{"formula": "a (001) superlattice of rutile TiO2 and SiO2", "case": "1 and 3 cation planes in turn, stress-free, space group Cmmm, the ideal rutile cell's axes a ≤ b, single domain at 0 K and fixed strain", "xc": "PBEsol", "remark": "the same calculation in r2SCAN+rVV10 missed its lab check; undoped rutile TiO2 comes out much too soft", "dielectric constant κ normal to the layers, averaged over the field range ±1 MV/cm": 16.6, "ΔP⊥ at an out-of-plane field of 1 MV/cm [μC/cm2]": 1.38, "volumetric energy density on charging to 1 MV cm⁻¹ perpendicular to the layer planes [J/cm³]": 0.69}
{"formula": "defective SrTiO3 in the perovskite structure with 1 O vacancy and 1 Ti-site Zn per 8 f.u.", "case": "0 K clamped monodomain response, lowest-energy atomic arrangement found, zero-stress geometry in Pm, axes apc ≤ bpc ≤ cpc", "xc": "LDA", "remark": "the same calculation in r2SCAN+rVV10 missed its lab check; the cell is polar, so this may be a frozen ferroelectric's response; omits the quantum motion that keeps real SrTiO3 non-polar", "ΔD/(ε0 ΔE) along c between E = ±1 MV/cm": 115, "polarization change ΔP along c under an applied field of 1 MV/cm [μC/cm2]": 10.10, "energy stored per unit volume in a 1 MV/cm field parallel to c [J/cm³]": 4.25}
{"formula": "SrSnO3 (perovskite)", "case": "(110) thin film at a biaxial misfit strain of +2%, Pnma symmetry, a ≤ b in pseudocubic notation, single-domain state at 0 K, mechanically clamped", "xc": "r2SCAN+rVV10 with PBEsol's Born charges and ε∞", "remark": "not checked against measurements", "secant permittivity along the film normal between ±1 MV/cm": 15.6, "change in out-of-plane polarization from 0 to 1 MV/cm [μC/cm2]": 1.30, "electrostatic energy density stored at 1 MV/cm along the film normal [J/cm³]": 0.66}
{"formula": "TiO2/HfO2 superlattice (rutile phase, (110) stacking)", "case": "3 and 1 cation planes in turn, stress-free, space group Pm, the ideal rutile cell's axes a ≤ b, single domain at 0 K and fixed strain", "xc": "r2SCAN+rVV10 with PBEsol's Born charges and ε∞", "remark": "this method missed its lab check; the rutile cell can't hold a distortion that may lower it; the cell is polar, so this may be a frozen ferroelectric's response; undoped rutile TiO2 comes out much too soft", "dielectric constant κ normal to the layers, averaged over the field range ±1 MV/cm": 80.3, "ΔP⊥ at an out-of-plane field of 1 MV/cm [μC/cm2]": 7.02, "volumetric energy density on charging to 1 MV cm⁻¹ perpendicular to the layer planes [J/cm³]": 3.44}
{"formula": "rutile TiO2 with 1 Ca for Ti and 1 O vacancy in 8 formula units", "case": "lowest arrangement found, stress-free, space group Cm, the ideal rutile cell's axes a ≤ b, single domain at 0 K and fixed strain", "xc": "PBEsol", "remark": "the same calculation in r2SCAN+rVV10 missed its lab check; undoped rutile TiO2 comes out much too soft", "ΔD/(ε0 ΔE) along c between E = ±1 MV/cm": 30.8, "field-induced polarisation along c at 1 MV/cm, stiffer sense [μC/cm2]": 2.63, "energy-storage density W at E = 1 MV/cm (E ∥ c, stiffer polarity) [J/cm³]": 1.31, "induced polarization at 1 MV/cm in the softer direction along the c axis [μC/cm2]": 2.64, "U_stored (E = 1 MV/cm, E ∥ c, softer polarity) [J/cm³]": 1.32}
{"formula": "rutile TiO2 with 6 Zr for Ti in 8 formula units", "case": "one quasi-random cell, stress-free, space group Cm, the ideal rutile cell's axes a ≤ b, single domain at 0 K and fixed strain", "xc": "r2SCAN+rVV10 with PBEsol's Born charges and ε∞", "remark": "this method missed its lab check; the cell is polar, so this may be a frozen ferroelectric's response; undoped rutile TiO2 comes out much too soft", "εr along b between E = −1 and +1 MV/cm": 47.0, "P_ind along b (E = 1 MV/cm, stiffer sense) [μC/cm2]": 4.01, "ESD at 1 MV/cm along b (stiffer bias polarity) [J/cm³]": 1.98, "P_ind along b at 1 MV/cm (softer field polarity) [μC/cm2]": 4.14, "b-axis energy storage density (ESD) at 1 MV/cm in the softer sense [J/cm³]": 2.07}
{"formula": "rutile TiO2", "case": "(101) film clamped to the lattice of MoO2, space group P1, the ideal rutile cell's axes, single domain at 0 K and fixed strain", "xc": "r2SCAN+rVV10 with PBEsol's Born charges and ε∞", "remark": "this method missed its lab check; undoped rutile TiO2 comes out much too soft", "secant permittivity along the film normal between ±1 MV/cm": 126, "out-of-plane induced polarization at 1 MV/cm (stiffer sense) [μC/cm2]": 11.03, "dielectric energy storage density under 1 MV/cm perpendicular to the film for the stiffer field sign [J/cm³]": 5.53}
{"formula": "rock-salt MgO with 1 Be for Mg in 16 formula units", "case": "(111) film at -1% biaxial strain, space group Cm, pseudocubic axes a ≤ b ≤ c, single domain at 0 K and fixed strain", "xc": "r2SCAN+rVV10 with PBEsol's Born charges and ε∞", "remark": "not checked against measurements; r2SCAN+rVV10 misses the rise in permittivity seen in real (Be,Mg)O films", "secant permittivity along the film normal between ±1 MV/cm": 10.1, "change in out-of-plane polarization from 0 to 1 MV/cm [μC/cm2]": 0.80, "electrostatic energy density stored at 1 MV/cm along the film normal [J/cm³]": 0.40}
{"formula": "Al-doped rutile TiO2 with 2 Al replacing Ti and 1 O vacancy per 8 formula units", "case": "lowest-energy ordering sampled, (100) thin film, biaxial misfit strain of +1%, P1 structure, undistorted rutile axes, clamped single domain at 0 K", "xc": "r2SCAN+rVV10 with PBEsol's Born charges and ε∞", "remark": "this method missed its lab check; undoped rutile TiO2 comes out much too soft", "secant permittivity along the film normal between ±1 MV/cm": 28.6, "out-of-plane induced polarization at 1 MV/cm (stiffer sense) [μC/cm2]": 2.40, "dielectric energy storage density under 1 MV/cm perpendicular to the film for the stiffer field sign [J/cm³]": 1.18}
{"formula": "Ruddlesden-Popper phase Ca4Ti3O10", "case": "stress-free, space group P21/c, the ideal Ruddlesden-Popper cell's axes a ≤ b, single domain at 0 K and fixed strain", "xc": "PBEsol", "remark": "the same calculation in r2SCAN+rVV10 missed its lab check; the Ruddlesden-Popper cell can't hold tilts that may lower it", "εr along b between E = −1 and +1 MV/cm": 132, "change in polarization along b on applying 1 MV/cm [μC/cm2]": 11.63, "Wst (1 MV/cm, E ∥ b) [J/cm³]": 4.94}
{"formula": "Al-doped rutile TiO2 with 2 Al replacing Ti and 1 O vacancy per 16 formula units", "case": "most stable configuration found, (110)-oriented film, 0% in-plane biaxial strain, Cm symmetry, axes of the ideal rutile cell, a ≤ b, monodomain, fixed strain, 0 K", "xc": "PBEsol", "remark": "the same calculation in r2SCAN+rVV10 missed its lab check; functionals disagree on whether it's polar; for one orientation of the dopants; the cell is polar, so this may be a frozen ferroelectric's response; undoped rutile TiO2 comes out much too soft", "secant permittivity along the film normal between ±1 MV/cm": 126, "out-of-plane induced polarization at 1 MV/cm (stiffer sense) [μC/cm2]": 10.41, "dielectric energy storage density under 1 MV/cm perpendicular to the film for the stiffer field sign [J/cm³]": 4.34}
{"formula": "rocksalt MgO/CaO (001) superlattice", "case": "2 and 2 cation planes in turn, stress-free, space group P4/nmm, pseudocubic axes a ≤ b, single domain at 0 K and fixed strain", "xc": "r2SCAN+rVV10 with PBEsol's Born charges and ε∞", "remark": "not checked against measurements; r2SCAN+rVV10 misses the rise in permittivity seen in real (Be,Mg)O films", "dielectric constant κ normal to the layers, averaged over the field range ±1 MV/cm": 10.8, "ΔP⊥ at an out-of-plane field of 1 MV/cm [μC/cm2]": 0.87, "volumetric energy density on charging to 1 MV cm⁻¹ perpendicular to the layer planes [J/cm³]": 0.43}
{"formula": "a (001) superlattice of rutile TiO2 and GeO2", "case": "5 and 1 cation planes in turn, stress-free, space group C2/m, the ideal rutile cell's axes a ≤ b, single domain at 0 K and fixed strain", "xc": "PBEsol", "remark": "the same calculation in r2SCAN+rVV10 missed its lab check; undoped rutile TiO2 comes out much too soft", "dielectric constant κ normal to the layers, averaged over the field range ±1 MV/cm": 160, "ΔP⊥ at an out-of-plane field of 1 MV/cm [μC/cm2]": 14.09, "volumetric energy density on charging to 1 MV cm⁻¹ perpendicular to the layer planes [J/cm³]": 6.27}
{"formula": "anatase-type TiO2 with 1 Be on the Ti sublattice and 1 Be in interstitial positions per 8 formula units", "case": "most stable of the configurations tested, unstressed P1 structure, axes as in ideal anatase with a ≤ b, single-domain constant-strain values at 0 K", "xc": "PBEsol", "remark": "the same calculation in r2SCAN+rVV10 missed its lab check; the cell is polar, so this may be a frozen ferroelectric's response", "εr along b between E = −1 and +1 MV/cm": 59.6, "P_ind along b (E = 1 MV/cm, stiffer sense) [μC/cm2]": 4.82, "ESD at 1 MV/cm along b (stiffer bias polarity) [J/cm³]": 2.36, "P_ind along b at 1 MV/cm (softer field polarity) [μC/cm2]": 5.56, "b-axis energy storage density (ESD) at 1 MV/cm in the softer sense [J/cm³]": 2.84}
{"formula": "SrTiO3 (perovskite, 8 f.u. cell, 4 Ba in place of Sr)", "case": "one quasi-random cell, stress-free, space group Cc, pseudocubic axes a ≤ b ≤ c, single domain at 0 K and fixed strain", "xc": "LDA", "remark": "the same calculation in r2SCAN+rVV10 missed its lab check; seems to include a switch that may be irreversible; the cell is polar, so this may be a frozen ferroelectric's response; omits the quantum motion that keeps real SrTiO3 non-polar", "εr along b between E = −1 and +1 MV/cm": 239, "P_ind along b (E = 1 MV/cm, stiffer sense) [μC/cm2]": 11.35, "ESD at 1 MV/cm along b (stiffer bias polarity) [J/cm³]": 4.38, "P_ind along b at 1 MV/cm (softer field polarity) [μC/cm2]": 30.82, "b-axis energy storage density (ESD) at 1 MV/cm in the softer sense [J/cm³]": 3.88}
{"formula": "rutile TiO2", "case": "(001) film strained 50% of the way to the lattice of RuO2, space group P42/mnm, the ideal rutile cell's axes a ≤ b, single domain at 0 K and fixed strain", "xc": "LDA", "remark": "the same calculation in r2SCAN+rVV10 missed its lab check; undoped rutile TiO2 comes out much too soft", "secant permittivity along the film normal between ±1 MV/cm": 218, "change in out-of-plane polarization from 0 to 1 MV/cm [μC/cm2]": 19.24, "electrostatic energy density stored at 1 MV/cm along the film normal [J/cm³]": 9.05}
{"formula": "a (001) superlattice of rutile TiO2 and SiO2", "case": "1 and 1 cation planes in turn, stress-free, space group Cmmm, the ideal rutile cell's axes a ≤ b, single domain at 0 K and fixed strain", "xc": "LDA", "remark": "the same calculation in r2SCAN+rVV10 missed its lab check; undoped rutile TiO2 comes out much too soft", "dielectric constant κ normal to the layers, averaged over the field range ±1 MV/cm": 146, "ΔP⊥ at an out-of-plane field of 1 MV/cm [μC/cm2]": 12.82, "volumetric energy density on charging to 1 MV cm⁻¹ perpendicular to the layer planes [J/cm³]": 5.42}
{"formula": "SrTiO3 (perovskite)", "case": "(110) thin film, -0.5% in-plane biaxial strain, C2/m, pseudocubic setting with a ≤ b, single domain, clamped cell, 0 K", "xc": "LDA", "remark": "the same calculation in r2SCAN+rVV10 missed its lab check; functionals disagree on whether it's polar; omits the quantum motion that keeps real SrTiO3 non-polar", "secant permittivity along the film normal between ±1 MV/cm": 211, "change in out-of-plane polarization from 0 to 1 MV/cm [μC/cm2]": 18.55, "electrostatic energy density stored at 1 MV/cm along the film normal [J/cm³]": 6.94}
{"formula": "BiScO3 (perovskite)", "case": "R3c symmetry, cell clamped at its zero-stress size and shape, pseudocubic a ≤ b ≤ c, single domain, T = 0 K", "xc": "LDA", "remark": "not checked against measurements; the cell is polar, so this may be a frozen ferroelectric's response", "dielectric constant along a between fields of ±1 MV/cm": 40.1, "dielectric polarisation induced along a by a 1 MV cm⁻¹ field in the lower-permittivity sense [μC/cm2]": 3.26, "ESD at 1 MV/cm along a (stiffer bias polarity) [J/cm³]": 1.60, "a-axis polarisation induced by a field of 1 MV/cm in the more polarisable sense [μC/cm2]": 3.67, "capacitive energy density at an a-axis electric field of 1 MV/cm with the softer polarity [J/cm³]": 1.86}
{"formula": "perovskite SrTiO3", "case": "(110) film clamped to the lattice of SrIrO3, space group Cc, pseudocubic axes a ≤ b, single domain at 0 K and fixed strain", "xc": "r2SCAN+rVV10 with PBEsol's Born charges and ε∞", "remark": "this method missed its lab check; seems to include a switch that may be irreversible; the cell is polar, so this may be a frozen ferroelectric's response; its symmetry isn't settled; omits the quantum motion that keeps real SrTiO3 non-polar", "secant permittivity along the film normal between ±1 MV/cm": 265, "out-of-plane induced polarization at 1 MV/cm (stiffer sense) [μC/cm2]": 14.56, "dielectric energy storage density under 1 MV/cm perpendicular to the film for the stiffer field sign [J/cm³]": 5.40}
{"formula": "TiO2 in the rutile structure with Al on 1 of the Ti sites and F on 1 of the O sites in 8 formula units", "case": "most stable configuration found, (101)-oriented film coherently strained on RuO2, P1 symmetry, axes of the ideal rutile cell, monodomain, 0 K, fixed strain", "xc": "LDA", "remark": "the same calculation in r2SCAN+rVV10 missed its lab check; for one orientation of the dopants; undoped rutile TiO2 comes out much too soft", "secant permittivity along the film normal between ±1 MV/cm": 92.9, "out-of-plane induced polarization at 1 MV/cm (stiffer sense) [μC/cm2]": 8.03, "dielectric energy storage density under 1 MV/cm perpendicular to the film for the stiffer field sign [J/cm³]": 3.95}
{"formula": "TiO2/GeO2 superlattice (rutile phase, (110) stacking)", "case": "1 and 3 cation planes in turn, stress-free, space group Pmm2, the ideal rutile cell's axes a ≤ b, single domain at 0 K and fixed strain", "xc": "PBEsol", "remark": "the same calculation in r2SCAN+rVV10 missed its lab check; functionals disagree on whether it's polar; the cell is polar, so this may be a frozen ferroelectric's response; undoped rutile TiO2 comes out much too soft", "dielectric constant κ normal to the layers, averaged over the field range ±1 MV/cm": 20.8, "ΔP⊥ at an out-of-plane field of 1 MV/cm [μC/cm2]": 1.76, "volumetric energy density on charging to 1 MV cm⁻¹ perpendicular to the layer planes [J/cm³]": 0.88}
{"formula": "rutile TiO2", "case": "(100) film strained 25% of the way to the lattice of WO2, space group C2, the ideal rutile cell's axes, single domain at 0 K and fixed strain", "xc": "PBEsol", "remark": "the same calculation in r2SCAN+rVV10 missed its lab check; its symmetry isn't settled; undoped rutile TiO2 comes out much too soft", "secant permittivity along the film normal between ±1 MV/cm": 224, "change in out-of-plane polarization from 0 to 1 MV/cm [μC/cm2]": 19.73, "electrostatic energy density stored at 1 MV/cm along the film normal [J/cm³]": 9.16}
{"formula": "Be-doped rock-salt MgO (2 Be replacing Mg in 16 formula units)", "case": "one quasi-random cell, (111) film clamped to the lattice of VN, space group P1, pseudocubic axes a ≤ b ≤ c, single domain at 0 K and fixed strain", "xc": "r2SCAN+rVV10 with PBEsol's Born charges and ε∞", "remark": "not checked against measurements; r2SCAN+rVV10 misses the rise in permittivity seen in real (Be,Mg)O films", "secant permittivity along the film normal between ±1 MV/cm": 9.22, "change in out-of-plane polarization from 0 to 1 MV/cm [μC/cm2]": 0.73, "electrostatic energy density stored at 1 MV/cm along the film normal [J/cm³]": 0.36}